r²SCAN gives Mg solute atom at the [1-10]-axis Σ3 symmetric tilt CSL boundary on the (112) plane of bcc W (lowest-energy site, one solute atom per 0.74 nm²) a shortest Mg-W distance from the solute of 2.72 Å, a QTAIM charge of the Mg solute of 1.58 e and a V_Vor(Mg solute) of 16.6 Å^3.